Task: estimate the HSE06-D3//r²SCAN+rVV10 result for H2Se adsorbed on the fluorinated m-HfO2(-111) surface with a surface F density of 18.3 nm⁻² (molecular adsorption, coverage 0.76 nm⁻²) (remark: not checked against measurements; the surface is metastable, as it has a lower form; a bond of the surface opens).
Answer: E_slab+ads − E_slab − E_ads,free -0.73 eV

Q: What does transition-state theory on rev-vdW-DF2//r²SCAN+rVV10 give for the etch step (*O)2ZrF2 + H2O(g) → (*O)ZrF2(OH)···*OH (H2O adding across the Zr-O back bond; once the site has reacted with 1 HF; Zr in place of the reacting Si atom; the site also has a dative bond to *OH) on α-cristobalite SiO2 cut along the (101) plane and hydroxylated to 4.9 Q³ Si–OH groups per nm² (supercell cross-section 1.63 nm²) (remark: r2SCAN+rVV10 missed its lab check on barriers)?
A: The base-10 logarithm of the reaction rate in s⁻¹ per unoccupied site, starting from the gaseous reactant at 1 Torr and 250 °C is 3.6, the base-10 logarithm of the reaction rate in s⁻¹ per unoccupied site, starting from the gaseous reactant at 1 Torr and 600 °C is 3.2, the log10 of the forward rate constant (s⁻¹) at 25 °C, starting from the adsorbed reactant is 2.0, the log10 of the forward rate constant (s⁻¹) at 250 °C, starting from the adsorbed reactant is 6.5 and the log10 of the forward rate constant (s⁻¹) at 600 °C, starting from the adsorbed reactant is 8.9.

Task: estimate the PBEsol on rescaled r²SCAN geometries (VASP) result for sulfur at a substitutional arsenic site at the extrinsic stacking fault on the (111) plane in gallium(III) arsenide (GaAs) (space group No. 216) (net charge +1 e) (remark: not checked against measurements; uncertain by about 0.005 eV from the potential step across the fault).
Answer: dopant segregation energy at the site closest to the fault plane, taken from the side of the polar fault with the lower dopant energy, negative values meaning segregation is favored -0.001 eV and dopant segregation energy at the most favorable site near the fault, taken from the side of the polar fault with the lower dopant energy, negative values meaning segregation is favored -0.021 eV

Q: What does a mean-field microkinetic model on r²SCAN+rVV10//rev-vdW-DF2 (worse than guessing on published processes) give for RuCl4 + NH3 + H2 thermal ALD of Ru on an Ru(0001) substrate, reactants dosed in the order listed (doses: 10 Pa for 2 s then 100 Pa for 10 s then 100 Pa for 10 s, with 5 s purges) (remark: this model missed its lab check; the precursor may be bound too weakly, as this method favours another spin; self-limited growth)?
A: The net growth per cycle of ruthenium at a deposition temperature of 200 °C is 0.20 atoms/nm² and the net growth per cycle of ruthenium at a deposition temperature of 300 °C is 2.1 atoms/nm².